Computed values

r2SCAN run on PtW(101) slab (space group P4/mmm), d_slab = 11.4 Å (remark: doubtful: it includes the strain energy of another functional's geometry) finished: surface energy = 2.44 J/m²